First-principles data

monoclinic CaBa2Si4P6 in P21/m, No. 11, no spin by DFT-r2SCAN → elastic shear modulus 30.4 GPa, tensile modulus 76.7 GPa
rhombohedral ZnYPO in R-3m, No. 166 by DFT-r2SCAN → elastic shear modulus 62 GPa, tensile modulus 156 GPa
CsNaCdS2 in I-4m2 by DFT-r2SCAN → elastic shear modulus 13 GPa, tensile modulus 33 GPa
Ca2PdSi in P21/m by DFT-r2SCAN → elastic shear modulus 20 GPa, tensile modulus 52 GPa
monoclinic C6H14N4 in P21/c, No. 14 by r2SCAN+rVV10 → elastic shear modulus 9 GPa, tensile modulus 24 GPa
Ca2SbH in P4/nmm by DFT-r2SCAN → elastic shear modulus 34 GPa, tensile modulus 81 GPa
MnCo3Ga4 in I4/mmm by DFT-r2SCAN → elastic shear modulus 63 GPa, tensile modulus 163 GPa
tetragonal Mo2EuGe2N in P4/mmm, No. 123 by DFT-r2SCAN → elastic shear modulus 86.8 GPa, tensile modulus 219 GPa
La3CuO6 in P2/m by r2SCAN+U → elastic shear modulus 53 GPa, tensile modulus 141 GPa
umangite (Cu3Se2) by DFT-r2SCAN → elastic shear modulus 25 GPa, tensile modulus 67 GPa
monoclinic V3ScO9 in C2/c, No. 15 by r2SCAN+U → elastic shear modulus 24 GPa, tensile modulus 57 GPa
CaCoNiSi2 in I-4m2 by DFT-PBEsol → elastic shear modulus 64 GPa, tensile modulus 162 GPa